DFT results

We ran r²SCAN+rVV10 on (0001)-oriented wurtzite Ga0.67Sc0.33N between short-circuited tantalum-terminated TaN(111) electrodes (8 cation planes thick, ordered alloy with zigzag chains of the rarer cation, rock-salt TaN strained to fit the film, single domain, at the interface that the polarization points away from) (remark: not checked against measurements; the electrode is strained by up to 6.5%; an interface reacted) and found that its areal density of contacts from the film's N to the electrode's Ta is 31.7 per nm², its shortest length of contacts from the film's N to the electrode's Ta is 1.95 Å, its mean length of contacts from the film's N to the electrode's Ta is 2.06 Å, its areal density of contacts from the film's Ga to the electrode's Ta is 21.1 per nm², its shortest length of contacts from the film's Ga to the electrode's Ta is 2.73 Å and its mean length of contacts from the film's Ga to the electrode's Ta is 2.90 Å.